Calculated properties

Crystal; Case; Functional; Remark; Result
clean Mo(110) surface; "band of the twist of NH2 bonded to two Mo (mixed with the rock of NH2 bonded to two Mo; wag of NH2 bonded to two Mo; the lower in wavenumber of 2 such; one mode per cell) at the reacting site after the step N2H4 → NH2* + NH2* (N2H4 dissociates at its N-N bond), cell covering 1.1 square nanometres"; PBEsol; "not checked against measurements; the product may have lower forms"; IR band intensity per simulation cell (electric field along the surface normal) 0.0 km/mol
CdF2(111); reaction Cd* + F* + HCOOH(g) → Cd(HCOO)* + HF(g) at a top Cd atom (originally bonded to 7 F), 1.50 nm² cell; r2SCAN+rVV10; "not checked against measurements; a state may be metastable"; energy of reaction for ligand uptake -0.27 eV
α-quartz SiO₂; pair made of a Sn substitutional on Si and a B substitutional on Si, ground-state structure at each charge state q; HSE06; "the supercell may bias an open shell's anisotropy; not checked against measurements"; "formation energy sensitivity to equibiaxial tensile strain in the (001) plane for the defect with charge 0, ∂E_form/∂ε 27 meV/%; lowest slope of formation energy vs. tensile strain among defect orientations, uniaxial stress along [100], charge 0 -16 meV/%; strain derivative of the defect formation energy for uniaxial stress along [100] (tensile strain positive), charge state 0, maximum over defect orientations 48 meV/%"
joint attack of aqueous HF and H₃O⁺ on cluster-modeled low-k organosilicate (Si(CH₃)₂(OH)-OSiH₃) with Si-O bond rupture; 1 M pre-complexed etchant, +3 explicit H2O, direct reaction, no adduct formed; ωB97M-V/SMD//B3LYP-D4; this method missed its lab check; log₁₀(k_TST/s⁻¹) per bond (25 °C, [preassociated etchant] = 1 M) -1.5